Computed values

Q: What does DFT (LDA) give for a sheet of TiMoSe4 (Cm) (2 layers)?
A: The mean density of states in a window of roughly ±0.2 eV centred on EF is 0.572 states/eV per atom.

Q: What does mBEEF give for 6R-CaSi2 (11-20) (3.9 Å film)?
A: The mean density of states in a window of roughly ±0.2 eV centred on EF is 0.480 states/eV per atom.

Q: What does r2SCAN+D3(BJ)-ATM+SOC give for the (100) surface of ThIrSi3 (I4mm) (8.5 Å film)?
A: The mean density of states in a window of roughly ±0.2 eV centred on EF is 0.308 states/eV per atom.

Q: What does DFT-HSE06 give for Fe2Sn13 (100) (P-1, triclinic) (13.6 Å film)?
A: The mean density of states in a window of roughly ±0.2 eV centred on EF is 0.316 states/eV per atom.

Q: What does DFT-HSE06 give for FeCo4Ge (110) (C2/m, monoclinic) (12.6 Å film)?
A: The mean density of states in a window of roughly ±0.2 eV centred on EF is 0.230 states/eV per atom, the spin polarization around the Fermi energy is 12.96 % and the largest single-site spin moment (m_max) is 3.186 Bohr magnetons.

Q: What does DFT-HSE06 give for a (11-20) film of SrPdSb (about 9 Å thick (on the ordered crystal's own axes), with P for the outermost Sb)?
A: The mean density of states in a window of roughly ±0.2 eV centred on EF is 0.607 states/eV per atom.

Q: What does DFT-HSE06 give for Zr2PtGa2 (P4/mbm)?
A: The mean density of states in a window of roughly ±0.2 eV centred on EF is 0.217 states/eV per atom.

Q: What does vdW-DF2 give for the (100) surface of SrPtAuAl5 (Imm2) (6.2 Å film) (remark: doubtful)?
A: The mean density of states in a window of roughly ±0.2 eV centred on EF is 0.420 states/eV per atom.